DFT results

A (101) slab of tetragonal CaCu$_2$P$_2$ in I4/mmm, No. 139 (terminated by P over Cu) was studied in r²SCAN, where its mean tensile surface stress (τ$_{11}$ + τ$_{22}$)/2 equals 2.0 N/m.
A (010) slab of orthorhombic lanthanum dititanate in Cmc2$_1$, No. 36 (terminated by O over LaO, from the bulk band edges) was studied in HSE06, where its ionization potential equals 7.47 eV.
Within r²SCAN, tetragonal TiSn$_2$O$_4$ in P4$_2$/mbc, No. 135 is found to have an E_above_hull of 23 meV per atom, an atomisation energy per atom of 5.43 eV per atom, a ρ of 5.38 g/cm3 and a DFT+SOC formation energy of -2.197 eV per atom.
Si migration by the interstitial mechanism in BAs (zinc-blende, charge +2) was studied in r²SCAN (remark: In r2SCAN a form with the displaced host atom further from the guest, or the host further rearranged, lies up to 0.8 eV below the lowest compact form; this method missed its lab check), where its migration energy barrier for 3D percolation equals 1.64 eV.
A (100) slab of orthorhombic strontium digermanide (terminated by Sr over Ge) was studied in r²SCAN, where its mean tensile surface stress (τ$_{11}$ + τ$_{22}$)/2 equals 0.6 N/m.
A (001) slab of triclinic Mn$_4$Al$_{11}$ (terminated by Mn over 2 Al) was studied in r²SCAN, where its specific surface energy equals 1.36 J m-2.
Within HSE06, a F$_{\mathrm{O}}$ center in orthorhombic yttrium tungstate (site 8d at 0.24 0.18 0.48) is found to have a transition level ε(0/1+) measured from the VBM of 4.23 eV, a transition level ε(0/1+) measured down from the CBM of 1.93 eV, a transition level ε(1-/0) measured from the VBM of 5.40 eV and a transition level ε(1-/0) measured down from the CBM of 0.75 eV.
The (100) surface of Fe5Si3 in Im-3m (ending in FeSi3 over 4 Fe and, on the other side, ending in 4 Fe over FeSi3) was studied in r²SCAN, where its surface energy averaged over both terminations equals 2.54 J m-2 and its mean tensile surface stress τ (in-plane average) equals 2.7 N/m.
Within r²SCAN, the (001) surface of thortveitite-type Ca2As2O7 in C2/m (ending in half a plane of Ca over 2 O) is found to have an occupied surface-state energy referenced to the valence band top of 0.64 eV and a mean tensile surface stress (τ$_{11}$ + τ$_{22}$)/2 of -0.2 N/m.
Within r²SCAN, a (100) slab of cubic VIrGe in F$\bar{4}$3m, No. 216 (terminated by VGe over Ir) is found to have an E$_{vac}$ − E$_F$ of 3.97 eV.
The (V$_{\mathrm{Ca}}$–F$_{\mathrm{i}}$) defect complex in alpha-calcium fluoride was studied in PBE0, where its transition level ε(1-/0) measured from the VBM equals 1.82 eV and its transition level ε(2-/1-) measured from the VBM equals 3.08 eV.
An Er$_{\mathrm{i}}$ center in spinel Er$_2$MgSe$_4$ was studied in HSE06 (remark: further charges may be stable; 4f levels left out), where its transition level ε(2+/3+) measured from the VBM equals 1.69 eV, its transition level ε(2+/3+) measured down from the CBM equals 0.50 eV, its transition level ε(1+/2+) measured from the VBM equals 2.11 eV, its transition level ε(1+/2+) measured down from the CBM equals 0.08 eV, its transition level ε(0/1+) measured from the VBM equals 2.15 eV and its transition level ε(0/1+) measured down from the CBM equals 0.03 eV.
A Zr$_{\mathrm{i}}$ center in triclinic SrZr(PO$_4$)$_2$ in P$\bar{1}$, No. 2 was studied in r2SCAN with HSE06 band edges, where its spectral width of the emission at T = 300 K (h⁺ capture, initial q = +3) equals 0.75 eV.
Within r²SCAN, a self-localized hole in tetragonal ordered ZnSe$_{0.5}$S$_{0.5}$ in P$\bar{4}$m2, No. 115 (remark: no self-trapped carrier was found) is found to have an E$_{trap}$ of 0.00 eV.
A (331) slab of cubic Mg$_2$RuH$_6$ in Fm$\bar{3}$m, No. 225 (terminated by 2 H (out of MgH$_3$) over MgH (out of MgH$_3$) and Ru) was studied in r²SCAN, where its outward relaxation of surface H atoms relative to the slab center equals -0.02 angstrom.
Within r2SCAN+rVV10, a random solid solution of MgS$_{0.111}$Se$_{0.889}$ in F$\bar{4}$3m, No. 216 is found to have a formation energy from the elements of -1.47 eV per atom.
The (B$_{\mathrm{N}}$–B$_{\mathrm{N}}$) defect complex in h-boron nitride in P6$_3$/mmc, No. 194 was studied in PBE0, where its binding energy (isolated defects minus complex) for B$_{\mathrm{N}}^{0}$ + B$_{\mathrm{N}}^{0}$ → (B$_{\mathrm{N}}$-B$_{\mathrm{N}}$)$^{0}$ equals 3.15 eV, its binding energy (isolated defects minus complex) for B$_{\mathrm{N}}^{1-}$ + B$_{\mathrm{N}}^{0}$ → (B$_{\mathrm{N}}$-B$_{\mathrm{N}}$)$^{1-}$ equals 2.65 eV and its binding energy (isolated defects minus complex) for B$_{\mathrm{N}}^{1-}$ + B$_{\mathrm{N}}^{1-}$ → (B$_{\mathrm{N}}$-B$_{\mathrm{N}}$)$^{2-}$ equals 1.06 eV.
Be on B's site in SnB2O3F2 in P31m was studied in HSE06 (remark: further charges may be stable), where its transition level ε(1-/0) measured from the VBM equals 0.66 eV and its transition level ε(1-/0) measured down from the CBM equals 5.14 eV.
Within r2SCAN with HSE06 band edges, interstitial H in BaSi2O2N2 in Pbcn (in the growth that favours it most) is found to have a midgap formation energy of 1.06 eV.
The (Be$_{\mathrm{C}}$–C$_{\mathrm{i}}$) defect complex in cubic carbon in Fd$\bar{3}$m, No. 227 was studied in HSE06 (remark: Be_C–C_i(0) has rearranged away from the named sites), where its metastable transition level ε(0/1+) measured from the VBM equals 2.81 eV, its metastable transition level ε(0/1+) measured down from the CBM equals 2.50 eV, its metastable transition level ε(1-/0) measured from the VBM equals 4.36 eV and its metastable transition level ε(1-/0) measured down from the CBM equals 0.94 eV.
Within r2SCAN with HSE06 band edges, an As$_{\mathrm{S}}$ center in monoclinic Ca$_2$P$_2$S$_6$ in P2$_1$/c, No. 14 (site 4e at 0.27 0.69 0.95) is found to have a zero-phonon energy for electron capture at a centre of charge 0 of 2.40 eV, a relaxation energy for electron capture in charge state 0 of 0.60 eV, an average vibrational quantum for electron capture by a centre of charge 0 of 34 meV, a lower bound to the Huang-Rhys S factor for electron capture at a centre in charge state 0 of 17.5, a classical nonradiative multiphonon (NMP) barrier for electron capture in charge state 0 of 1.35 eV and an emission peak energy for radiative electron capture in charge state 0 of 1.80 eV.
Within HSE06, a Si$_{\mathrm{Ga}}$ center in cubic ordered In$_{0.75}$Ga$_{0.25}$P in P$\bar{4}$3m, No. 215 is found to have a transition level ε(0/1+) measured from the VBM of 1.57 eV and a transition level ε(0/1+) measured down from the CBM of 0.00 eV.
A (110) slab of orthorhombic Ca$_3$Sn$_2$O$_7$ in Cmc2$_1$, No. 36 (terminated by O (out of CaO) over Ca (out of CaO) and SnO$_2$, from the bulk band edges) was studied in HSE06, where its ionization potential equals 7.09 eV.
Within HSE06, a (20$\bar{1}$) slab of monoclinic Ag$_2$CrO$_2$(PO$_4$) in C2/m, No. 12 (terminated by 2 Ag over O, from the bulk band edges) is found to have an ionization potential of 7.46 eV.